Simulation summary

HSE06 run on V_As near the interface of coherently strained In0.5Ga0.5As on InP(001), d_int = 0.8 Å in In0.5Ga0.5As (interface #1), 1NN shell: 1 Ga, 3 In (remark: one site in one model; this method missed its lab check) finished: isotropic part of the 115In hyperfine tensor at the atom with the largest spin, charge state +2 = 460.8 MHz